DFT-PBEsol run on In4Se3S [P21, No. 4] finished: mean distance from S to its 3 nearest neighbours = 2.564 Å, mean distance from Se to its 3 nearest neighbours = 2.679 Å
DFT-r2SCAN run on Pb6Te2SSe3 [Cm, No. 8] finished: mean distance from S to its 3 nearest neighbours = 2.834 Å, mean distance from Te to its 3 nearest neighbours = 3.117 Å
DFT-PBEsol run on La8O4SeS7 [Pm, No. 6] finished: mean distance from S to its 3 nearest neighbours = 2.876 Å, mean distance from Se to its 3 nearest neighbours = 3.041 Å
r2SCAN+D3(BJ) run on WMoTeSSe2 [Pm] finished: mean distance from S to its 3 nearest neighbours = 2.412 Å, mean distance from Te to its 3 nearest neighbours = 2.705 Å
PBE+D3(BJ) run on Sn2Hf2Se7S [Cm, No. 8] finished: mean distance from S to its 3 nearest neighbours = 2.553 Å, mean distance from Se to its 3 nearest neighbours = 2.698 Å
r2SCAN+rVV10 run on WSSe [Pm] finished: mean distance from S to its 3 nearest neighbours = 2.414 Å
rev-vdW-DF2 run on SnGeSb4S8 [Cm, No. 8] finished: mean distance from S to its 3 nearest neighbours = 2.707 Å
DFT-r2SCAN run on Hg2Y2Cs2Se5S [Amm2, No. 38] finished: mean distance from S to its 3 nearest neighbours = 2.731 Å